DFT results

When the reaction of adsorbed Si₂H₆ with adsorbed chlorine to form adsorbed SiH₃SiH₂ and adsorbed HCl on Co/Si-terminated CoSi(100) carrying 8.5 preadsorbed Cl atoms per nm² (in-plane cell area 1.17 nm²) is calculated with optB88-vdW//rev-vdW-DF2 (remark: the same calculation in rev-vdW-DF2 missed its lab check on clean surfaces' barriers; the surface itself rearranges; the layer rearranges into a higher form than its reference, and a lower one may exist; it binds differently on the clean surface), the change in transition-state energy from the clean surface, with both energies relative to the gas is 4.22 eV.
We ran r2SCAN+rVV10 on a shorted capacitor of wurtzite ZnO (0001) between O-ended IrO2(101) electrodes (8 cation planes thick, rutile IrO2 strained to fit the film, abrupt single-domain model) (remark: not checked against measurements) and found that its second in-plane principal strain ε_2 of the electrode lattice-matched to the film (tension positive) is -4.2 % and its highest eigenvalue of the in-plane strain tensor of the electrode matched to the film (tension positive) is 1.6 %.
When a substitutional C impurity at the O site (C_O) in cubic indium(III) oxide (overall spin moment 1 μB when the defect charge is +3, 0 μB when it is +2) is calculated with DFT (r2SCAN) (remark: it has rearranged away from the named sites; a lower state was found; one charge is never the lowest (negative U); the host also self-traps holes; from an extrapolated curve; such barriers missed their lab check, and real ones can be far lower), the Marcus barrier for hole capture in charge state +2 is 0.00 eV.
We ran transition-state theory with Eckart tunneling on PW6B95-D3(BJ)//ωB97X-D3(BJ) on the gas-phase protolysis Si(OCH3)3(OH) + H2O → Si(OCH3)2(OH)2 + CH3OH (remark: the same calculation in ωB97M-V missed its lab check on rates) and found that its log10 k at 100 °C (high-pressure limit, k in cm³ molecule⁻¹ s⁻¹) is -26.8, its log10 k at 200 °C (high-pressure limit, k in cm³ molecule⁻¹ s⁻¹) is -24.3, its log10 k at 300 °C (high-pressure limit, k in cm³ molecule⁻¹ s⁻¹) is -22.6 and its log10 k at 400 °C (high-pressure limit, k in cm³ molecule⁻¹ s⁻¹) is -21.3.
We ran HISS on interstitial O near the interface of monoclinic HfO2(001) on amorphous SiO2 (5.4 Å into the amorphous SiO2 from interface 2, bonded to 2 Si at charge 0, bonded to 2 Si at charge -2) (remark: one site in one model; the defect moves or rebonds away from this site; not converged with the cell's size; the same calculation in HSE06 missed its lab check) and found that its ε(0/-2) − E_VBM (monoclinic HfO₂) is 2.81 eV.
When a Zn atom (bonded to 3 O; to 4 O without the defect; 2.57 Å from the defect) at an O vacancy (charge 0; the missing O was bonded to 2 Ga and 2 Zn; nearest metals Ga at 1.6 Å, Ga at 1.8 Å, Zn at 2.5 Å, Zn at 2.6 Å and Zn at 2.8 Å) in a-GaZnO (Ga:Zn = 2:1) is calculated with HSE06 on r2SCAN geometries (remark: such values missed their lab check; a learned potential made the glass), the zinc-67 quadrupolar coupling C_Q is 54.9 MHz.
We ran DFT (r2SCAN) on a freestanding [110]-oriented nanowire, 1.57 nm in diameter, of tetragonal TaP (tantalum phosphide) [I4₁md, no. 109] (58 atoms/cell, cell formula Ta₂₉P₂₉, 300 K, I ∥ wire axis, site-projected within atomic spheres) (remark: partly reconstructed from the ideal cut; magnetic here, unlike the bulk, perhaps spuriously; another spin state competes) and found that its fraction of the ballistic conductance carried by undercoordinated atoms is 68.0 %.
We ran rev-vdW-DF2 on an ordered monolayer of the phosphonic acid C6H7O3P (R-PO(OH)2 → RPO3H* + H*, R = phenyl, H* on a surface anion) on pristine (110) surface of rutile GeO₂ (molecular coverage 4.2 nm⁻², 3 per periodic cell) (remark: this kind of calculation missed its lab check; sensitive to the slab's thickness; such changes were mostly too negative; not every molecule is bonded to the surface; protons moved, so the layer isn't quite the equation's product) and found that its ΔΦ (vacuum level shift, no band bending) is -3.04 eV.
When the surface reaction SiH₃CH₃(a) → CH₃(a) + SiH₃(a) on Si-terminated Mo₃Si(110) with I preadsorbed at 5.9 atoms nm⁻² (in-plane cell area 1.35 nm²) is calculated with rev-vdW-DF2 (remark: this method missed its lab check on clean surfaces' barriers; the layer rearranges into a higher form than its reference, and a lower one may exist), the activation energy from the adsorbed reactant is 1.54 eV and the E_a,app (from the gas-phase reactant) is 1.32 eV.
When a substitutional Be impurity at the C site (Be_C) in 4H-silicon carbide (4H polytype, charge -1, spin 1/2, on the quasi-cubic site of C, about Cs symmetry, nucleus: Si with 4 C at 1.89 to 1.91 Å, 3.15 Å from the atom with the most spin) is calculated with hybrid DFT (HSE06) (remark: the isotropic part lacks core polarization), the Si-29 contact hyperfine constant is 5.12 MHz and the ²⁹Si anisotropic HFCC A_aniso (A∥ = A_iso + 2A_aniso) is -1.56 MHz.
We ran HSE06-D3(BJ)//r2SCAN+rVV10 on the reaction Zr(NMe3)* + 4 F* → Zr vacancy + ZrF4(NMe3)(g) at a top Zr atom (originally bonded to 6 F) on β-ZrF4(100) (1.54 nm² cell) (remark: not checked against measurements) and found that its etch product desorption energy is 3.62 eV.
When the ligand transfer F* + AlCl(CH3)2 → CH3* + AlFCl(CH3), which hands CH3 to a top Ba atom (originally bonded to 7 F) on BaF2(111) (1.48 nm² cell) is calculated with r2SCAN+rVV10, the r(C-Ba) at the TS, bond formed is 3.10 Å, the r(Al-F) at the TS, bond formed is 1.68 Å, the aluminum-carbon distance in the transition-state geometry, for the bond that breaks is 2.90 Å, the F–Ba separation at the saddle point (shortest of 3 bonds broken in the reaction) is 3.03 Å, the F–Ba separation at the saddle point (longest of 3 bonds broken in the reaction) is 5.38 Å and the lower bound on the imaginary-mode wavenumber of the transition state is 158 cm^-1.
We ran DFT (r2SCAN) on an O atom (bonded to 1 Ga and 3 Zn; 2.93 Å from the defect) at interstitial H (charge -1; as H on metal; nearest metals Ga at 1.6 Å, Ga at 2.4 Å, Zn at 3.0 Å, Zn at 3.2 Å and Zn at 3.3 Å) in a-GaZnO (Ga:Zn = 1:2) (remark: not checked against measurements; a learned potential made the glass; usually not the lowest form at this charge; includes a lasting rearrangement of the glass; without the cell's charged background, about 0.2 eV higher per unit of positive charge; with the core hole its sign may differ) and found that its ΔE_B(O 1s, initial state) with respect to the pristine-film O average is -0.01 eV and its O 1s BE shift (initial state only, same atom, defective minus pristine) is 0.13 eV.
We ran harmonic transition-state theory on r2SCAN+rVV10//rev-vdW-DF2 on the reaction Ru(chd)(CO)3* → Ru(cyclo[CH2CHCHCHCHCH])(CO)3* + H* on Al-terminated RuAl(100) precovered with 6.2 CH3 per nm² (1.61 nm² cell, chd: 1,3-cyclohexadiene) (remark: the same calculation in rev-vdW-DF2 missed its lab check on clean surfaces' barriers; the barrier may be too high, as the path starts above the reactants' lowest state; may be too fast, as any rise to the separated fragments isn't counted) and found that its base-10 logarithm of the forward reaction rate constant in s⁻¹ at 200 °C is -11.8, its base-10 logarithm of the forward reaction rate constant in s⁻¹ at 300 °C is -7.9, its base-10 logarithm of the forward reaction rate constant in s⁻¹ at 400 °C is -5.1 and its decadic logarithm of the reactive sticking coefficient at 300 °C in the absence of blocking by the layer is -19.1.
When the reaction H2* → 2 H* on Al-terminated θ-CuAl2(001) precovered with 4.8 N(CH3)2 per nm² (in-plane cell area 1.46 nm²) is calculated with r2SCAN+rVV10//rev-vdW-DF2 (remark: the same calculation in rev-vdW-DF2 missed its lab check on clean surfaces' barriers; the surface itself rearranges; the search may have missed a lower arrangement of the layer), the activation energy from the adsorbed reactant is 0.84 eV, the reverse barrier referenced to the products adsorbed separately is 0.87 eV, the E_a,app (from the gas-phase reactant) is 0.80 eV and the change in transition-state energy from the clean surface, with both energies relative to the gas is 0.28 eV.
When a substitutional N impurity at the S site (N_S) in 2H-tungsten disulfide (overall spin moment 1 μB when the defect charge is 0, 0 μB when it is -1) is calculated with HISS (remark: this method missed its lab check), the (0/−1) thermodynamic transition level above the valence band edge is 0.17 eV and the (0/−1) thermodynamic transition level below the conduction band edge is 1.47 eV.
When a Zn atom (bonded to 4 O; 3.43 Å from the defect) at interstitial H (charge -1; as H on metal; nearest metals Zn at 1.7 Å, In at 1.9 Å, Zn at 2.9 Å, Zn at 3.3 Å and Zn at 3.4 Å) in amorphous In-Zn oxide (In:Zn = 1:1) is calculated with HSE06 on r2SCAN geometries (remark: such values missed their lab check; a learned potential made the glass; usually not the lowest form at this charge; includes a lasting rearrangement of the glass), the zinc-67 quadrupolar coupling C_Q is -28.2 MHz.
When dissolved Pd in IrSi [Pnma] (rich limits set by the pure elements or spontaneous vacancies, ignoring other compounds) is calculated with optB86b-vdW on r2SCAN geometries (remark: the same calculation in r2SCAN missed its lab check; this route is in doubt), the equilibrium activation energy for diffusion by the Ir vacancy mechanism, relative to its most stable site (Ir-rich limit) is 4.54 eV, the Ir-rich equilibrium activation enthalpy of diffusion via V_Si, with its most stable site as the zero of energy is 4.23 eV, the Si-rich equilibrium activation enthalpy of diffusion via V_Ir, with its most stable site as the zero of energy is 3.24 eV and the equilibrium activation energy for diffusion by the Si vacancy mechanism, relative to its most stable site (Si-rich limit) is 8.12 eV.
We ran hybrid DFT (HSE06) on polar orthorhombic (Pca21) Hf₀.₅Zr₀.₅O₂ with Mg on 6.25% of the cation sites and Ta on 12.5% of the cation sites (cell and ions relaxed to zero stress, single Hf₁₃Zr₁₃Ta₄Mg₂O₆₄ SQS cell) (remark: not checked against measurements) and found that its arithmetic mean of the Voigt and Reuss bulk moduli is 190 GPa and its polycrystalline shear modulus in the Hill approximation is 105 GPa.
When an O atom (in C4H12NO3Si; bonded to O and C) of the adsorbed product of the step O-SiMe2(NMe2)* + O3 → O-SiMe(NMe2)(OOOMe)* (earlier: SiMe2(NMe2)2 binds at O-H and loses NMe2 as HNMe2) on OH-terminated α-cristobalite SiO₂(101) bearing 4.9 single Si–OH groups per square nanometer (adsorbate coverage of 0.61 per nm²) is calculated with HSE06 ΔSCF on r2SCAN+rVV10 geometries (remark: not checked against measurements; the product may have lower forms; less sure, as electrons probably drifted into a level that the hole pulls down), the O 1s binding energy minus that of O bonded to O in gaseous O₃ is -2.19 eV.
We ran hybrid DFT (HSE06) on an O vacancy in amorphous SnO2 (remark: a learned potential made the glass; not checked against measurements) and found that its σ over sites of the lowest single-hop barrier for vacancy migration, charge +2 is 0.43 eV.
We ran RPBE on rescaled rev-vdW-DF2 geometries on H occupying a single Ru vacancy in CsCl-type RuSi, 0.2 Å below the mixed Ru–Si termination of the (110) surface (H sitting off-center within the vacancy, E_f of the vacancy included) (remark: the same calculation in rev-vdW-DF2 missed its lab check on pure metals) and found that its energy to substitute H for Ru, with H from ½ H₂(g) and Ru returned to Ru(s) is 1.34 eV and its segregation energy E_seg with respect to the same type of site at a depth of 4.2 Å (negative if this site is favoured) is -1.51 eV.
When B on Ga's site next to In on Ga's site in wurtzite GaN [P63mc] (charge 0, C1 symmetry, local vibrational mode: the 7th highest of 7 found about its light atoms, in a phonon gap) is calculated with DFT (r2SCAN) (remark: its lab check passed, but had no case like this; the defect has a further local mode, which wasn't calculated), the change in harmonic wavenumber when the defect's boron-11 atom is replaced by boron-10 is 4.5 cm^-1.
When WF₆-adsorbed slab of hydroxylated tetragonal SrTiO₃(001), SrO-ended, with 3.3/nm² OH bridging pairs of Sr and 3.3/nm² lattice OH (molecularly adsorbed at 0.83 per nm²) is calculated with ωB97M-V//r2SCAN+rVV10 (remark: not checked against measurements; the real surface's reconstruction is left out; the surface is metastable, as it has a lower form; a bond of the surface opens), the electronic adsorption energy ΔE_ads, exothermic negative is -3.45 eV.